Computed values

Formula, Symmetry, Case, Theory, on-site force constant along the stiffest axis (all other atoms fixed) [eV/Å²], Intermediate principal value of the onsite force-constant tensor Φii (all other atoms clamped) [eV/Å²], "on-site IFC (softest axis, other atoms fixed) [eV/Å²]"
4H-SiC, P63mc, "C on Si's site next to F on C's site, 4H polytype, charge -1, Cs symmetry, atom: the defect's F, with 1 Si as neighbours", DFT-r2SCAN, 29.2, 7.27, 2.45
diamond cubic silicon, Fd3̄m, "N on a lattice site adjacent to Se on a lattice site, charge +1, C3v symmetry, atom: the defect's N, with 3 Si as neighbours", DFT-r2SCAN, 19.5, 19.1, 6.38
monoclinic hafnium oxide, P2₁/c, "Mg on the Hf site adjacent to N on the O site, charge 0, at a 3-fold site of O, C1 symmetry, atom: the defect's N, with 1 O, 2 Hf and 1 Mg as neighbours", DFT-r2SCAN, 32.3, 17.4, 7.89
α-quartz silica, P3₂21, "B on the Si site adjacent to a H interstitial defect, charge 0, C1 symmetry, atom: the defect's B, with 3 O as neighbours", DFT-r2SCAN, 51.9, 48.3, 11.6
alpha-alumina, R3̄c, "C on the O site adjacent to a H interstitial defect, charge +3, C1 symmetry, atom: the defect's C, with 1 H, 2 O and 2 Al as neighbours", DFT-r2SCAN, 53.0, 28.3, 20.3